[DFT (PBEsol)] CaFeRhP2 (space group No. 119): electronic density of states near the Fermi level (within about 0.2 eV) = 0.479 states/eV per atom
[DFT (r2SCAN)] Co2Ga2Ge (space group No. 164), biaxially strained by +1% in the (0001) plane: electronic density of states near the Fermi level (within about 0.2 eV) = 0.658 states/eV per atom, strain energy = 2.736 meV atom⁻¹, avg. in-plane stress (+ = tension) = 3.243 GPa
[DFT-LDA] SnIn2GeP4 (space group Fmm2), -3% biaxial strain in the (001) plane: electronic density of states near the Fermi level (within about 0.2 eV) = 0.167 states/eV per atom
[DFT (PBEsol)] Mn3Al (space group No. 194) (remark: not the ground state): electronic density of states near the Fermi level (within about 0.2 eV) = 1.563 states/eV per atom, spin polarization P close to the Fermi level = 57.26 %, largest local spin magnetic moment μ_spin = 1.031 μB, MAE per atom (> 0 for easy axis) = -0.157 meV atom⁻¹, K_u = -2.199 MJ/m³, orbital moment of the most magnetic element = -0.003 μB
[DFT (PBEsol)] Al2F3 (space group No. 12): electronic density of states near the Fermi level (within about 0.2 eV) = 0.062 states/eV per atom
[DFT-LDA] PtCu (space group Cmmm): electronic density of states near the Fermi level (within about 0.2 eV) = 0.678 states/eV per atom
[BLYP] TiNb3W3Al (space group R3): electronic density of states near the Fermi level (within about 0.2 eV) = 0.670 states/eV per atom
[MS0] rock salt InAs, at the lattice parameters of InP: electronic density of states near the Fermi level (within about 0.2 eV) = 0.481 states/eV per atom, average Fermi velocity = 9.335 10⁵ m/s
[DFT (r2SCAN)] BaLaAl2O6 (space group No. 123): electronic density of states near the Fermi level (within about 0.2 eV) = 0.734 states/eV per atom
[DFT (r2SCAN)] inverse Heusler Fe2CoGe: electronic density of states near the Fermi level (within about 0.2 eV) = 0.667 states/eV per atom, average Fermi velocity = 3.622 10⁵ m/s, spin polarization P close to the Fermi level = -38.80 %, largest local spin magnetic moment μ_spin = 2.807 μB
[DFT (PBEsol)] RhAuCu4 (space group No. 47), biaxially strained by +1.5% in the (001) plane: electronic density of states near the Fermi level (within about 0.2 eV) = 0.747 states/eV per atom, strain energy = 3.086 meV atom⁻¹, avg. in-plane stress (+ = tension) = 2.493 GPa
[DFT (PBEsol)] MoMn2Ga (space group Fm-3m): electronic density of states near the Fermi level (within about 0.2 eV) = 0.825 states/eV per atom, average Fermi velocity = 2.222 10⁵ m/s, spin polarization P close to the Fermi level = -72.45 %, Voigt–Reuss–Hill shear modulus = 103.7 GPa, isotropic Young's modulus in the Voigt–Reuss–Hill (VRH) scheme = 273.2 GPa, elastic constant C11 = 348.1 GPa
[DFT-LDA] CoPtNi2Si4 (space group No. 6): electronic density of states near the Fermi level (within about 0.2 eV) = 0.279 states/eV per atom
[DFT (r2SCAN)] K2TiN2 (space group P-3m1), +2.4% biaxial strain in the (0001) plane: electronic density of states near the Fermi level (within about 0.2 eV) = 0.486 states/eV per atom, strain energy = 11.58 meV atom⁻¹, avg. in-plane stress (+ = tension) = 4.030 GPa
[optB88-vdW] Ag2Te3 (space group No. 43), under +5.4% shear between [001] and [100]: electronic density of states near the Fermi level (within about 0.2 eV) = 0.076 states/eV per atom
[PBEsol+SOC] Nb2Fe3Al (space group No. 123): electronic density of states near the Fermi level (within about 0.2 eV) = 0.710 states/eV per atom, largest local spin magnetic moment μ_spin = 1.077 μB, magnitude of the largest atomic orbital magnetic moment = 0.021 μB